DFT-r2SCAN gives Pb2Hg4O19N6 (No. 227) a per-atom electron population of the occupied Pb(6s) states of 2.0, an occupied Pb 6s band center relative to the valence band maximum of -4.82 eV, a per-atom electron population of the occupied Pb(6p) states of 0.8, an occupied Pb 6p band center relative to the valence band maximum of -3.70 eV, a per-atom electron population of the occupied Hg(5d) states of 9.9 and an occupied Hg 5d band center relative to the valence band maximum of -4.82 eV.

DFT-r2SCAN predicts that In5RhHo (No. 123) has a spectral width of the hyperbolic regime of 0.00 eV and an average interband contribution to Im(ε) in the 800–2500 nm range of 29.

DFT-r2SCAN gives CuPd5Ti2 (No. 139) a CIELAB lightness of 84, a CIELAB a* of 0.00, a CIELAB b* of 3 and a chroma in the CIE L*a*b* colour space of 3.

DFT-r2SCAN predicts that Au3NiMg4 (No. 123) has a spectral width of the hyperbolic regime of 0.00 eV and an average interband contribution to Im(ε) in the 800–2500 nm range of 40.

DFT-r2SCAN gives GaMn2V2 (No. 107) a resistivity–mean free path product along the worst axis of 483 ×10⁻¹⁶ Ω m² and a degree of spin polarization of the current of 95 %.

DFT-r2SCAN gives Np2AsH2Se (P-3m1) a centre of gravity of the occupied As 4p states with respect to the Fermi energy of -1.93 eV, a per-atom electron population of the occupied H(1s) states of 1.0, a centre of gravity of the occupied H 1s states with respect to the Fermi energy of -3.64 eV, a per-atom electron population of the occupied Se(4p) states of 4.3 and a centre of gravity of the occupied Se 4p states with respect to the Fermi energy of -3.09 eV.

DFT-r2SCAN predicts that IrBa3LiO6 (No. 15) has an electron effective mass perpendicular to the ab plane of 8.7 m_e, a me* along b of 11 m_e and an effective electron mass in the a direction of 24 m_e.

DFT-r2SCAN predicts that Fr3La(PO4)2 (P-3m1) has a lanthanum electric field gradient (Vzz) of 8.56 ×10²¹ V/m², an EFG asymmetry (La) of 0.00, a magnitude of CQ(La) of 42.6 MHz, a highest La NQR frequency of 9.14 MHz, a phosphorus electric field gradient (Vzz) of -1.87 ×10²¹ V/m² and an EFG asymmetry (P) of 0.00.

DFT-r2SCAN predicts that Al2Ga7 (No. 162) has an average interband contribution to Im(ε) in the 800–2500 nm range of 101.

DFT-r2SCAN gives InIrFeTi (No. 216) a formation enthalpy of -0.37 eV atom⁻¹.

DFT-r2SCAN gives AlCsP2O7 (No. 14) a P–O nearest-neighbor distance of 1.50 Å, an Al–O nearest-neighbor distance of 1.89 Å and a Cs–O nearest-neighbor distance of 2.97 Å.

r2SCAN+rVV10 predicts that GaRb2CsAs2 (No. 72) has an electron effective mass for density of states calculations of 0.18 m_e, a CB effective density of states at room temperature of 1.9e+18 cm^-3, an energy distance from the lowest conduction band to the next of 1.21 eV, a hole effective mass mh* of 1.6 m_e, a valence band DOS mass of 2.2 m_e and a VB effective density of states at room temperature of 8.4e+19 cm^-3.

DFT-r2SCAN predicts that the 99Ru Mössbauer effect in IrRu2Sc3 (No. 164) has an average Mössbauer isomer shift (IS) referenced to ruthenium metal of -0.16 mm/s.

r2SCAN+U gives Cr3AlFeMgO8 (No. 1) an elastic stiffness constant C11 of 321 GPa, an elastic stiffness constant C12 of 103 GPa, an elastic stiffness constant C13 of 151 GPa, an elastic stiffness constant C22 of 306 GPa, an elastic stiffness constant C23 of 160 GPa and an elastic stiffness constant C33 of 281 GPa.

DFT-r2SCAN gives Y2ScNi (Pnma) an ε″ (interband, 0.5 eV) of 58, an ε″ (interband, 0.75 eV) of 40, an ε″ (interband, 1 eV) of 31, an ε″ (interband, 1.25 eV) of 25, an ε″ (interband, 1.5 eV) of 24 and an ε″ (interband, 2 eV) of 17.

DFT-r2SCAN gives Ga3Mo2Hf3 (No. 193) a magnitude of CQ(Mo) of 4.05 MHz, a highest Mo NQR frequency of 1.22 MHz, a gallium electric field gradient (Vzz) of 5.64 ×10²¹ V/m², an EFG asymmetry (Ga) of 0.41, a magnitude of CQ(Ga) of 23.3 MHz and a highest Ga NQR frequency of 12.0 MHz.